First-principles data

Crystal	Symmetry	Case	Functional	Density of states N(E) averaged over approximately E<sub>F</sub> ± 0.4 eV [states/eV per atom]	DOS spin polarization near E<sub>F</sub> [%]	net spin magnetisation per cell [μ_B]	Largest on-site spin moment [μ_B]
triclinic Pt<sub>3</sub>PdNi<sub>7</sub>	P1, triclinic	neutral Pt monovacancy (site 2 of 3), 33-atom supercell	DFT-LDA	1.606	-48.75	16.79	0.720